Simulation summary

tetragonal YC2 (I4/mmm), Cl substituting for C, 1 in 16; MS-PBEl; electronic density of states near the Fermi level (within about 0.4 eV) 0.242 states/eV per atom